Calculated properties

monoclinic HfO2 [P21/c], N on O's site, on the O site with 3 Hf neighbours at a mean 2.08 Å, net spin 1 μB at charge +6 and 0 μB at charge +5, in a metastable form at charge +5 by HSE06 (remark: it has rearranged away from the named sites; an unsure charge correction; such energies were too low in their lab check) -> vertical photoluminescence energy for electron capture at charge +6 3.44 eV